Simulation summary

According to r2SCAN meta-GGA, an In atom (bonded to 5 O and 1 H; to 5 O without the defect; 1.99 Å from the defect) at interstitial H (charge -1; as H on metal; nearest metals Ga at 1.9 Å, Ga at 2.0 Å, In at 2.0 Å, Zn at 2.6 Å and In at 3.3 Å) in amorphous In-Ga-Zn oxide (In:Ga:Zn = 2:3:1) (remark: such values missed their lab check, which had only other elements; a learned potential made the glass; usually not the lowest form at this charge) has an indium-115 quadrupolar coupling C_Q of -119 MHz and a quadrupole asymmetry parameter η of 0.37.

At the RPBE//r2SCAN+rVV10 level, the ligand transfer F* + HCOOH → HCOO* + HF, which hands HCOO to a top La atom (originally bonded to 9 F) on LaF₃ (0001) (periodic surface cell, 1.33 nm² in area) (remark: r2SCAN+rVV10 missed its lab check on barriers; a lower path may exist; the saddle may be that of another motion) shows an activation energy from the adsorbed state of 0.76 eV, a transition-state energy vs. reactants at infinite separation of 0.40 eV, an activation energy of the reverse reaction, measured from the adsorbed products of 0.41 eV and an overall barrier including desorption (largest rise from any state to a later one) of 0.77 eV.

At the LAK on r2SCAN geometries level, an O atom (bonded to 2 In and 1 Zn; 3.33 Å from the defect) at interstitial H (charge -1; as a hydroxyl; nearest metals In at 2.5 Å, In at 2.5 Å, Zn at 2.9 Å, In at 2.9 Å and Zn at 3.0 Å) in amorphous In-Ga-Zn oxide (In:Ga:Zn = 2:1:3) (remark: such values missed their lab check; a learned potential made the glass; metals trap two of the electrons, and in HSE06 such forms are almost never as stable as charge +1; includes a lasting rearrangement of the glass) shows a C_Q (e²qQ/h) of ¹⁷O of 4.17 MHz.

At the rev-vdW-DF2 level, the band of the Si-N stretch of NH2 bonded to Si (4 modes per cell) on Si(100)-(2×1):H,NH₂ (one of each per dimer, NH₂ at the same end of every dimer in a row) (computational cell 1.2 nm² in area) (remark: not checked against measurements) shows an infrared intensity per cell for polarization perpendicular to the surface of 37 km/mol.

At the r2SCAN on HSE06 geometries level, the arsenic–vacancy pair (As_Ge–v_Ge) in diamond-cubic Ge (at the measured lattice, charge -2, spin 1/2, about Cs symmetry, nucleus: Ge with 4 Ge at 2.45 to 2.46 Å, 4.28 Å from the atom with the most spin, mean of 2 alike) (remark: probably depends on the cell's size; sensitive to the k-mesh; the isotropic part lacks core polarization) shows an isotropic ⁷³Ge hyperfine constant of -4.91 MHz and a uniaxial part (A∥ − A_iso)/2 of the Ge-73 hyperfine tensor of -1.23 MHz.

According to r2SCAN+rVV10//rev-vdW-DF2, SiHCl2 adsorbed on Si-terminated IrSi(011) (axes b < a < c) precovered with 2.5 CH2CHCH2 per nm² (slab area 1.57 × 10⁻¹⁴ cm² per cell) (remark: the same calculation in rev-vdW-DF2 missed its lab check on clean surfaces; an adsorbed state may be short-lived) has a shift in adsorption energy vs. the clean surface (positive if weaker) of 0.54 eV.

At the DD-RSH-CAM level, an interstitial boron atom (Bᵢ) in CuAu-I Ga₀.₅Al₀.₅As (atomically ordered alloy) (remark: a lower state may be missing; a charge may not be stable; this method missed its lab check) shows a trap level E_t − E_v (+/0) of 1.35 eV, a trap depth E_c − E_t (+/0) of 0.66 eV, a trap level E_t − E_v (0/-) of 1.36 eV and a trap depth E_c − E_t (0/-) of 0.65 eV.

According to HSE06 on r2SCAN geometries, a Zn atom (bonded to 4 O; 3.61 Å from the defect) (the lower in coupling of 2 such) at an O vacancy holding two H (charge +2; as one H on metal and a hydroxyl; the missing O was bonded to 3 In and 1 Zn; nearest metals In at 2.1 Å, In at 2.2 Å, Zn at 2.7 Å, In at 2.7 Å and Zn at 2.9 Å) in amorphous In-Ga-Zn-O (In:Ga:Zn = 3:1:1) (remark: such values missed their lab check; a learned potential made the glass) has a ⁶⁷Zn NMR quadrupolar coupling parameter C_Q of -34.0 MHz.